LaLuCu2O2S2 (P4mm) was studied in PBEsol+U, where its εs equals 22.0.